At the DFT-PBEsol level, WPtBaO6 [P312] shows a static dielectric constant of 14.8.
According to DFT-r2SCAN, Zn5MgS3Se3 [P3m1] has a static dielectric constant of 8.6.
According to DFT-PBEsol, Li3BrCl2 [Imm2] has a static dielectric constant of 4.7.
At the DFT-r2SCAN level, SnCaAg2Cl6 [R3] shows a static dielectric constant of 13.8.
Experiment gives CaSe (Fm-3m) a static permittivity of 7.8. At the DFT-r2SCAN level, CaSe [F-43m] shows a static dielectric constant of 6.0.
At the DFT-r2SCAN level, AlKSbH [R3m] (+2% biaxial strain in the (0001) plane) shows a static dielectric constant of 9.5.
According to DFT-PBEsol, MgPb3SeTe3 [Amm2] (remark: doubtful) has a static dielectric constant of 64.0.
According to DFT-r2SCAN, In3Ag2LiO6 [C2/m] (remark: doubtful) has a static dielectric constant of 9.1.